According to r²SCAN, Cs2Al4SiP6 in P-4m2, #115 has a density of 3.11 g/cc, an E_compound − E_competing phases of 172 meV/atom and a crystal binding energy relative to isolated atoms of 3.66 eV atom⁻¹.
At the r2SCAN+rVV10 level, BaSr3Bi2O in I4mm shows a density of 6.07 g/cc, an E_compound − E_competing phases of -2 meV/atom and a crystal binding energy relative to isolated atoms of 4.05 eV atom⁻¹.
At the r²SCAN level, ZrNi3P3 in I4/mmm, #139 shows a density of 6.28 g/cc, an E_compound − E_competing phases of 95 meV/atom, a crystal binding energy relative to isolated atoms of 5.02 eV atom⁻¹ and an electronic density of states at the Fermi level N(EF) of 0.38 per eV per atom.
According to r²SCAN, Fe2Pd7 in C2/m, #12 has a density of 10.90 g/cc, an E_compound − E_competing phases of 9 meV/atom, a crystal binding energy relative to isolated atoms of 4.37 eV atom⁻¹ and an electronic density of states at the Fermi level N(EF) of 0.59 per eV per atom.